Computed values

## Mg3Ga, (111)-oriented slab, ≈12 Å thick, Ga → Al substitution at the outermost Ga sites
MVS results
theoretical band gap: 0.00 eV